Computed values

We ran ωB97M-V//r²SCAN+rVV10 on the reaction Ge-H* + SiH3Me → Ge-SiH2Me* + H2 (SiH3Me = methylsilane) on Si0.5Ge0.5(100)-(2×1), with one H on each dimer atom (1.22 nm² cell) (remark: not checked against measurements; one random arrangement of the alloy) and found that its final-state energy with products adsorbed, relative to reactants at infinite separation is -0.33 eV, its overall reaction energy, separated reactants to separated products is -0.29 eV and its byproduct desorption energy, E_des is 0.04 eV.
When the reaction [C2H3O2]* + WF6 → F* + [C2H3O2]WF5* at a full inhibitor layer of acetic acid (bound by AcOH → C2H3O2* + ½ H2; 5.6 per nm²) on clean TiN(100) surface (1.78 nm² surface unit cell) is calculated with rev-vdW-DF2//r²SCAN+rVV10 (remark: not checked against measurements), the final-state energy with products adsorbed, relative to reactants at infinite separation is -0.35 eV.
We ran rev-vdW-DF2 on ligand-to-surface H transfer converting Ta(CH3CH(CH2)CH3)(CH3)3Cl* to Ta(CH3C(CH2)CH3)(CH3)3Cl* + H* on Al3Ta(110) (Al-terminated) (remark: this method puts whole depositions too far uphill) and found that its surface reaction energy ΔE, each adsorbate in its own cell is 0.76 eV.
When the reaction Mo(cyclo[C(CHCH3)CHCHCHCHCH])(PhEt)* → Mo(PhEt)* + cyclo[C(CHCH3)CHCHCHCHCH]* on Mo(111) (PhEt: ethylbenzene) is calculated with rev-vdW-DF2 (remark: this method puts whole depositions too far uphill), the surface reaction energy ΔE, each adsorbate in its own cell is -0.32 eV.
We ran ωB97M-V//r²SCAN+rVV10 on the reaction Mo(CO)6 → Mo(CO)5* + CO at a full inhibitor layer of acetylacetone (enol) (bound by Hacac + OH* → C5H7O2* + H2O; 3.6 per nm²) on a-Al2O3 (7.2 OH/nm²) (1.11 nm² surface unit cell) (remark: not checked against measurements; a surface atom is drawn up, over an unknown barrier; one patch of a glass that a learned potential made; the slab has a lower form) and found that its final-state energy with products adsorbed, relative to reactants at infinite separation is 1.07 eV and its overall reaction energy, separated reactants to separated products is 1.08 eV.
When the reaction O-H* + O-HfCl3* → (O)2HfCl2* + HCl (later ligand exchange; following O-H* + HfCl4 → O-HfCl3* + HCl; the grafted Hf is bonded to two O and one OH of the surface) on hydroxylated (001) surface of monoclinic ZrO2, bearing 7.5 bridging OH groups per square nanometre (surface cell area 1.07 nm²) is calculated with rev-vdW-DF2//r²SCAN+rVV10 (remark: not checked against measurements), the reaction energy with products at infinite separation is 2.10 eV, the reaction energy to separated products at the most favorable site found is 1.38 eV, the reaction energy to the adsorbed products, before desorption is 1.69 eV and the E_des (product) is 0.41 eV.
When the reaction Ni(dmap)* → Ni(CH3N(CH3)CH2C(CH3)O)* + H* on Ni-terminated δ-Ni2Si(100) (axes b < a < c) (dmap: 1-dimethylamino-2-propoxide) is calculated with rev-vdW-DF2 (remark: this method puts whole depositions too far uphill), the surface reaction energy ΔE, each adsorbate in its own cell is 0.35 eV.
We ran r²SCAN+rVV10 on the reaction O-H* + Hf(NMe2)4 → O-Hf(NMe2)3* + HNMe2 (Hf(NMe2)4 = tetrakis(dimethylamido)hafnium) at a full inhibitor layer of trichloro(propyl)silane (bound by Si(nPr)Cl3 + H* → SiC3H7Cl2* + HCl; 2.5 per nm²) on a-HfO2 (6.7 OH/nm²) (1.19 nm² surface unit cell) (remark: not checked against measurements; a surface atom is drawn up, over an unknown barrier; one patch of a glass that a learned potential made; other bonds change too) and found that its final-state energy with products adsorbed, relative to reactants at infinite separation is -0.78 eV.
We ran r²SCAN+rVV10 on the reaction O-H* + Hf(NMe2)4 → O-Hf(NMe2)3* + HNMe2 (Hf(NMe2)4 = tetrakis(dimethylamido)hafnium) on hydroxylated (0001) surface of wurtzite ZnO with 5.6 bridging OH groups per nm² (1.08 nm² surface unit cell) (remark: not checked against measurements; the polar slab has an unscreened field) and found that its final-state energy with products adsorbed, relative to reactants at infinite separation is -3.69 eV, its overall reaction energy, separated reactants to separated products is -2.77 eV, its reaction energy including product desorption, relative to the separated reactants, with the surface annealed is -3.51 eV and its byproduct desorption energy, E_des is 0.93 eV.
When Al(N(CH3)2)2F(ad) → Al(N(CH3)2)2(ad) + F(ad) on RuAl(100) (Al-terminated) is calculated with optB88-vdW//rev-vdW-DF2 (remark: this method puts whole depositions too far uphill), the surface reaction energy ΔE, each adsorbate in its own cell is 0.89 eV.
We ran r²SCAN+rVV10//rev-vdW-DF2 on O2* → 2 O* on EtCp-precovered Rh(111) (1.9 EtCp/nm²) (1.57 nm² surface supercell) (remark: not checked against measurements; the slab's lower magnetic state isn't used) and found that its surface reaction energy ΔE, each adsorbate in its own cell is -2.45 eV.
We ran r²SCAN+rVV10 on the reaction butanal → C4H7O* + H* (as an enolate) on Cu2O(100) with a bridging OH density of 5.6 nm⁻², as a model of the native oxide on Cu (1.43 nm² surface unit cell) (remark: not checked against measurements) and found that its energy of the adsorbed products relative to the separated reactants, with surface annealing is -0.48 eV.
We ran optB88-vdW//rev-vdW-DF2 on the elementary step H2(ads) + O(ads) → OH(ads) + H(ads) on Ru(10-11) (remark: not checked against measurements) and found that its surface reaction energy ΔE, each adsorbate in its own cell is -0.19 eV.
When CH3N(C)CH2* → CH3NC* + CH2* on Cu(111) is calculated with rev-vdW-DF2 (remark: not checked against measurements), the surface reaction energy ΔE, each adsorbate in its own cell is 0.03 eV.
When the reaction Si (adatom) + In (top layer) → Si (top layer) + In (adatom) (an adatom's exchange into the top layer) on InAs(110) surface without adsorbates (surface cell area 1.57 nm²) is calculated with HSE06-D3(BJ)//r²SCAN+rVV10 (remark: not checked against measurements), the reaction energy is -1.14 eV.
When formation of cyclo[C(CHCH)CHCHCHCH]* and H* from cyclo[C(CHCH2)CHCHCHCH]* on the CoAl(110) facet with Al/Co termination is calculated with optB88-vdW//rev-vdW-DF2 (remark: not checked against measurements), the surface reaction energy ΔE, each adsorbate in its own cell is -0.13 eV.
When the reaction AlH(Cp)* → AlH* + (Cp)* on Al-terminated Al3Ti(110) is calculated with RPBE//rev-vdW-DF2 (remark: this method puts whole depositions too far uphill), the surface reaction energy ΔE, each adsorbate in its own cell is 0.40 eV.
When the elementary step NH3(ads) + I(ads) → NH2(ads) + HI(ads) on the Si-terminated (10-12) surface of NbSi2 is calculated with optB88-vdW//rev-vdW-DF2 (remark: not checked against measurements), the surface reaction energy ΔE, each adsorbate in its own cell is 0.91 eV.
We ran PBE0-D3(BJ) on r²SCAN+rVV10 geometries on the reaction Si-O + HF → Si-F + H-O of one molecule with one Si-O bond in amorphous MgSiO3 network (at one 1.59 Å bond of the attacked SiO4 unit, selected for low transition-state energy, the leaving O bound to 1 Si and 2 Mg at 90° and 135° from the bond) (remark: the same calculation in r2SCAN+rVV10 missed its lab check on reaction energies; a learned potential made the glass; other bonds change too; the search is unsure in glasses with a metal; the attacked bond doesn't fully break; counted from a lower form of the glass) and found that its energy of reaction from the separated gas molecule and glass, negative when energetically favored is -0.32 eV.
We ran optB88-vdW//rev-vdW-DF2 on the reaction Hf(HN(CH3)2)N* → HfN* + HN(CH3)2* on Hf/N-terminated HfN(100) (remark: this method puts whole depositions too far uphill; the program warned about an electronic state) and found that its surface reaction energy ΔE, each adsorbate in its own cell is 0.03 eV.
We ran RPBE//rev-vdW-DF2 on the reaction CHCHCHCHCCHO* → CCHCHCHCCHO* + H* on Ir(211) (remark: not checked against measurements) and found that its surface reaction energy ΔE, each adsorbate in its own cell is 0.25 eV.
When the reaction O-H* + MoO2Cl2 → O-MoO2Cl* + HCl at a full inhibitor layer of butylphosphonic acid (bound by BuPO3H2 + OH* → PC4H10O3* + H2O; 3.4 per nm²) on amorphous SiO2 with 4.1 OH per nm² (1.45 nm² cell) is calculated with HSE06-D3(BJ)//r²SCAN+rVV10 (remark: not checked against measurements; one patch of a glass that a learned potential made; the slab has a lower form), the final-state energy with products adsorbed, relative to reactants at infinite separation is 0.87 eV.
When the reaction H2* + Cl* → HCl* + H* on Al/Ni-terminated NiAl(110) is calculated with r²SCAN+rVV10//rev-vdW-DF2 (remark: not checked against measurements), the surface reaction energy ΔE, each adsorbate in its own cell is 0.53 eV.
We ran r²SCAN+rVV10//rev-vdW-DF2 on CH2NH* dissociation to CH2N* + H* at the (110) surface of tungsten (remark: not checked against measurements) and found that its surface reaction energy ΔE, each adsorbate in its own cell is -0.65 eV.